The reaction Ti-O + NH3 → Ti-NH2 + H-O of one molecule with one Ti-O bond in amorphous TiO2 (at one 1.78 Å bond picked for a low transition state, with the attacked Ti bonded to 5 O, and the leaving O to 2 Ti at an angle of 131° to the bond) was studied in transition-state theory on r²SCAN+rVV10 (remark: not checked against measurements; a learned potential made the glass; other bonds change too; may be several orders of magnitude too high; the search is unsure in glasses with a metal; the attacked bond doesn't fully break; no tunnelling or back reaction), where its log10 of the rate constant in s⁻¹ (once the molecule is beside the bond, 25 °C) equals -3.4 and its log10 of the rate per bond in s⁻¹ (in equilibrium with the gas at 1 bar, 25 °C) equals -3.6.

Within r²SCAN+rVV10, oxygen vacancy near the a-HfO2/a-In3GaZn2O8 interface (2.0 Å into the amorphous In3GaZn2O8 from interface 2, total charge 0, reaction: the O vacancy + H2 → 2 H on its cations) (remark: one path at one site in one model; not checked against measurements) is found to have an energy of the final state relative to the neutral site alone and H2 in the gas of 0.50 eV.

Within HSE06 ΔSCF on r²SCAN+rVV10 geometries, a surface O atom (bonded to H and In, and to Al of the adsorbate; 0.3 Å above the adsorbate-free surface's top heavy atom) beside the adsorbed product of the step O-AlMe2* + H2O → O-AlMe(OH)* + CH4 (earlier: AlMe3 monomer binds at O-H and loses Me as CH4) on OH-terminated amorphous InGaZnO4 (6.9 OH nm⁻²) (at a coverage of 0.86/nm²) (remark: its lab check passed, but had no case like this; one small patch, and a learned potential made the glass; the surface is metastable, as it has a lower form; the product may have lower forms) is found to have a core-level O 1s binding energy (from the vacuum level of the adsorbate-free surface, calibrated to one measured line) of 536.97 eV and a core-level O 1s binding-energy shift (relative to the substrate's own line) of 2.43 eV.

Rh adatom (single) on Rh(111), top layer Rh_3Ru in composition was studied in transition-state theory on r²SCAN+rVV10 with PBEsol's prefactor (remark: not checked against measurements; the program warned about an electronic state; the slab's magnetism may be an artefact; the added element's arrangement is assumed), where its rate per path of hopping in the easiest direction (25 °C) equals 37000 s⁻¹, its rate per path of hopping in the easiest direction (100 °C) equals 1.4e+06 s⁻¹, its rate per path of hopping in the easiest direction (250 °C) equals 8.5e+07 s⁻¹ and its rate per path of hopping in the easiest direction (400 °C) equals 8.4e+08 s⁻¹.

Within r²SCAN+rVV10 with HSE06 band edges, titanium incorporated on the indium sublattice (Ti_In) in indium(III) phosphide (remark: this method missed its lab check) is found to have a highest stable charge of 1 e and a lowest stable charge of 0.00 e.

Within RPBE, a vacancy on the titanium sublattice (V_Ti) in C54-titanium disilicide (remark: not checked against measurements) is found to have a lowest principal value of the elastic dipole (positive if it expands the crystal) of -5.1 eV, a middle principal value of the elastic dipole (positive if it expands the crystal) of -2.0 eV and a highest principal value of the elastic dipole (positive if it expands the crystal) of -1.9 eV.

Within CCSD(T)//PBE0-D3(BJ), the gas-phase reaction TaF5(PH3) → TaF5 + PH3 (remark: not checked against measurements) is found to have a bond dissociation enthalpy at 298 K of 56.9 kJ/mol.

Within hybrid DFT (HSE06), As migration by the interstitial mechanism in diamond-cubic Ge [Fd-3m] (path: the lowest for long-range travel, charge 0) (remark: a rival form or path lies close; the same calculation in r2SCAN missed its lab check) is found to have a lowest principal value of the saddle's elastic dipole less the ground state's orientation average (positive if it expands the crystal) of -5.4 eV, a middle principal value of the saddle's elastic dipole less the ground state's orientation average (positive if it expands the crystal) of -1.9 eV and a highest principal value of the saddle's elastic dipole less the ground state's orientation average (positive if it expands the crystal) of 9.0 eV.

Within r²SCAN + spin-orbit coupling + Boltzmann transport with a constant mean free path, LiRhAl2 [Fm-3m, no. 225] (cell and coordinates from the r²SCAN meta-GGA) (remark: the same calculation in r2SCAN missed its lab check) is found to have an ordinary weak-field Hall coefficient at 295 K (negative if electron-like) of 0.591 ×10⁻¹⁰ m³/C.

Within CCSD(T)//PBE0-D3(BJ), the gas-phase reaction AsH2(OiPr) → AsH2(OH) + propene (remark: not checked against measurements) is found to have an activation enthalpy at 298 K (one step) of 253.5 kJ/mol.

LiCa2Ge3 [Pnnm, no. 58] (r²SCAN meta-GGA geometry, axes labelled b, a, c from longest to shortest) was studied in HSE06 + Boltzmann transport with a constant mean free path (remark: the same calculation in r2SCAN missed its lab check; so anisotropic that a polycrystal's value can lie far from the mean; numerically unsure, as it hardly conducts in one direction), where its ordinary weak-field Hall coefficient at 295 K (negative if electron-like) (field along a) equals 0.871 ×10⁻¹⁰ m³/C, its ordinary weak-field Hall coefficient at 295 K (negative if electron-like) (field along b) equals 13.9 ×10⁻¹⁰ m³/C, its ordinary weak-field Hall coefficient at 295 K (negative if electron-like) (field along c) equals 13.2 ×10⁻¹⁰ m³/C and its ordinary weak-field Hall coefficient at 295 K (negative if electron-like) (averaged over directions) equals 9.31 ×10⁻¹⁰ m³/C.

Within ωB97M-V//ωB97X-D3(BJ), the dissociation of gaseous MoOBr3⁺ into MoOBr2 and Br⁺ (remark: not checked against measurements) is found to have a dissociation energy at 0 K of 5.67 eV.

an isolated system of one neutral magnesium atom and one neutral bismuth atom (μ < 0 if Bi is δ−, lowest-energy electronic solution found) was studied in scalar-relativistic r²SCAN, where its dipole moment (2 Å apart) equals -3.31 D, its dipole moment (2.2 Å apart) equals -3.79 D, its dipole moment (2.4 Å apart) equals -4.10 D and its dipole moment (2.6 Å apart) equals -0.52 D.

Within r²SCAN-D4//ωB97X-D3(BJ), gaseous ZrF3 (name: zirconium trifluoride) (remark: not checked against measurements) is found to have an adiabatic ionization energy of 7.85 eV, a vertical electron affinity of 0.80 eV, an adiabatic electron affinity of 0.83 eV and an anion vertical detachment energy of 0.89 eV.

Within ωB97M-V/C-PCM//B3LYP-D4, the aqueous cleavage of the Si-O bond of Si(OSi(OH)3)2(OH)-OSi(OH)3 (a cluster model of SiO2) by acid hydrolysis with H3O⁺ (3 extra explicit H2O, [etchant] = 1 M, associative pathway) (remark: this method missed its lab check; probably too high, as the hydronium must stay beside the bond) is found to have a Gibbs energy barrier at 25 °C (largest rise from the reactants or any minimum reached first) of 99.5 kJ/mol and a log10 of the Eyring rate per bond in s⁻¹ (25 °C, 1 mol/L of etchant) of -4.6.

Within DFT (r2SCAN), wurtzite GaN with Si on 6.25% of the cation sites and compensating vacancies on 2.08% of the cation sites (stress-free, one quasi-random Ga44Si3N48 cell, uniform polarization reversal through the layered hexagonal structure) (remark: the same calculation in r2SCAN+rVV10 missed its lab check; real films switch at far lower fields) is found to have an intrinsic coercive field from the path's steepest slope (forward) of 39.3 MV/cm and an intrinsic coercive field from the path's steepest slope (backward) of 39.0 MV/cm.

Within vdW-DF2, HfCp(NMe2)3 adsorbed on Mo(110), with half a layer of O in threefold hollows (2×1) (coverage 0.89 per nm², reacted: split into HfC9H17N2 (on Mo and O) and C2H6N (on Mo), 1 Hf-N bond opened) (remark: not checked against measurements; other products may be lower) is found to have a reactive adsorption energy from the gas (negative if exothermic) of -1.98 eV.

Within HISS, fluorine incorporated on the oxygen sublattice next to a vacancy on the oxygen sublattice (F_O–V_O) in monoclinic hafnium dioxide (on O bonded to 4 Hf at 2.20 Å on average and O bonded to 3 Hf at 2.08 Å on average, magnetization 0 μB per cell at charge +1 and 1 μB per cell at charge 0) (remark: such barriers missed their lab check, and real ones can be far lower) is found to have a classical capture barrier from the configuration-coordinate curves (electron capture at charge +1) of 0.00 eV and a Marcus capture barrier (electron capture at charge +1) of 0.00 eV.

Within PBEsol ΔSCF on r²SCAN+rVV10 geometries, an N atom (bonded to 2 H and C, and to Al of the surface) of intact adsorbed MeNH2 on bare, unpassivated (110) NiAl (at a coverage of 1.08/nm²) (remark: its lab check passed, but had no case like this) is found to have a core-level N 1s binding energy (from the Fermi level, calibrated to one measured line) of 400.32 eV.

Within DFT (PBEsol), anatase TiO2 with 1 In for Ti and 1 interstitial Li in 8 formula units (lowest arrangement found, stress-free, space group Cm, the ideal anatase cell's axes a ≤ b, single domain at 0 K and fixed strain) (remark: the same calculation in r2SCAN+rVV10 missed its lab check; the cell is polar, so this may be a frozen ferroelectric's response) is found to have a permittivity between fields of ±1 MV/cm (along b) of 105, a polarization induced by 1 MV/cm (along b) of 9.24 μC/cm² and an energy density stored at 1 MV/cm (along b) of 3.57 J/cm³.

An O atom (bonded to 2 In and 1 Zn at 1.86 to 2.08 Å) in amorphous In-Ga-Zn-O (In:Ga:Zn = 5:1:6) (defect-free quenched configuration #1) was studied in LAK on r²SCAN geometries (remark: such values missed their lab check; a learned potential made the glass), where its quadrupole coupling C_Q of ¹⁷O equals 2.80 MHz.

An ordered monolayer of the silanetriol C4H12O3Si (O-H* + R-Si(OH)3 → O-Si(OH)2R* + H2O, R = butyl) on (101) surface of α-cristobalite SiO2 with a single-silanol density of 4.9 nm⁻² (4.9 molecules/nm², 2 per cell) was studied in rev-vdW-DF2 (remark: this kind of calculation missed its lab check; such tilts were far too large; the silanes aren't cross-linked), where its mean tilt of the tails from the surface normal equals 13.5 degrees.

Within rev-vdW-DF2, the surface-bound F atom on a slab of Al3Sc(111) with Al and Sc in the top layer (least strongly bound atom of the F adlayer (10.3 nm⁻², 9 per cell), lowest-energy site, other adatoms remaining on the surface) (remark: metastable, as a structure with a displaced host atom lies lower) is found to have a height of F above the clean surface's top atoms of 0.65 Å, a distance from F to the nearest Al of 1.92 Å, a distance from F to the nearest other F of the layer of 2.53 Å and a Bader charge of F of -0.96 e.

Within r²SCAN+rVV10, the added Ir atom (originally bonded to 3 Ir) carrying 1 acac on Ir(111) with an adatom (1.59 nm² cell) is found to have a Bader charge of the Ir atom of 0.54 e, a total Bader charge of the ligands of -0.46 e, an outward displacement of the Ir atom of -0.06 Å, a length of the Ir atom's shortest bond to the surface of 2.45 Å and a number of the Ir atom's remaining bonds to the surface of 3.

The reaction [C4H11O3Si]* + Mo(CO)6 → [C4H11O3Si]Mo(CO)5* + CO at a full inhibitor layer of butyltrihydroxysilane (bound by Si(nBu)(OH)3 + OH* → SiC4H11O3* + H2O; 3.6 per nm²), less one molecule per cell, on amorphous Al2O3 with 7.2 OH per nm² (1.11 nm² cell, gas at 10 Pa) was studied in transition-state theory on optB88-vdW//r²SCAN+rVV10 (remark: not checked against measurements; one patch of a glass that a learned potential made; the reference layer relaxed to a lower form; the slab has a lower form; with estimated vibrations), where its log10 of the net rate per site in s⁻¹, ignoring competing reactions (150 °C) equals -6.0, its log10 of the net rate per site in s⁻¹, ignoring competing reactions (250 °C) equals -4.8 and its log10 of the net rate per site in s⁻¹, ignoring competing reactions (350 °C) equals -4.0.

Within ωB97M-V/SMD//B3LYP-D4 with 12 explicit outer waters, aqueous [Fe(CH4N2O)(H2O)5]³⁺ (octahedral, sextet, ligand bound by 1 carbonyl O; ligand, in any protonation state: urea) is found to have a total intrinsic atomic orbital charge on the outer waters of 0.88 e.

an isolated pair of neutral Ni and Pd atoms (lowest electronic state found, classical scattering by the repulsive part of the potential, by centre-of-mass energy) was studied in scalar-relativistic ωB97M-V (remark: not checked against measurements), where its momentum-transfer cross section (at 100 eV) equals 3.99 Å², its momentum-transfer cross section (at 300 eV) equals 2.52 Å², its momentum-transfer cross section (at 1000 eV) equals 1.40 Å² and its momentum-transfer cross section (at 3000 eV) equals 0.769 Å².

The ligand transfer F* + SiCl4 → Cl* + SiFCl3, which hands Cl to a top Al atom (originally bonded to 5 F) on α-AlF3(01-12) at its fivefold site (1.92 nm² cell) was studied in HSE06-D3(BJ)//r²SCAN+rVV10 (remark: r2SCAN+rVV10 missed its lab check on barriers; the ligand ends on another atom; this method's largest rise lies between other states), where its overall barrier (largest rise from any state to a later one, desorption included) equals 0.46 eV.

Within DFT (r2SCAN), Si interstitial in a-W2N (initial guess: largest voids, structure relaxed, mean across sites) (remark: not checked against measurements; a learned potential made the glass; the glass settled further at some sites) is found to have a solution energy (against bulk Si) of 0.30 eV.

oxygen vacancy near the a-Al2O3/a-InGa3Zn2O8 interface (at a depth of 3.2 Å in amorphous Al2O3 from interface 1, 4-fold coordinated by Al) was studied in hybrid DFT (HSE06) (remark: one site in one model; one charge is only metastable; a lower structure may be missing; this method missed its lab check; includes rebonding), where its vertical level above valence band of amorphous InGa3Zn2O8 (charge +1 to +2) equals 1.71 eV, its relaxation energy after the vertical transition (charge +1 to +2) equals 2.56 eV and its mass-weighted displacement ΔQ between the charge states (+2/+1) equals 10.2 amu^½ Å.

fluorite-type AuIn2 was studied in hybrid DFT (HSE06) (remark: not checked against measurements), where its product ρλ of resistivity and mean free path (constant mean free path) equals 11.0 ×10⁻¹⁶ Ω m².

dissociative ionization of gaseous B(OH)2 by electron impact to give B(OH) + OH⁺ + 2 e⁻ was studied in B2GP-PLYP-D3(BJ)//ωB97X-D3(BJ) (remark: not checked against measurements), where its thermochemical threshold energy at 0 K equals 17.18 eV.